First-principles data

HSE predicts that MgAlON [Pca21] has a net magnetic moment of 0.0 μB per atom.
r2SCAN+rVV10 predicts that CsAuTe [Pmma] has a net magnetic moment of 0.0 μB per atom.
r2SCAN+rVV10 gives orthorhombic Bi3Pt2Ca3 [Cmcm, no. 63] a net magnetic moment of 0.0 μB per atom.
r²SCAN gives orthorhombic V3BO6 [Pnma, no. 62] (remark: the magnetic order is undecided) a net magnetic moment of 0.6 μB per atom.
r²SCAN gives cubic Co3Fe5 [Im-3m, no. 229] a net magnetic moment of 2.4 μB per atom.
r²SCAN gives orthorhombic HgNi2Y2 [Immm, no. 71] a net magnetic moment of 0.0 μB per atom.
r2SCAN0 predicts that orthorhombic GaZnCsF6 [Imma, no. 74] has a net magnetic moment of 0.0 μB per atom.
r²SCAN predicts that HfTaN [P4/nmm] has a net magnetic moment of 0.0 μB per atom.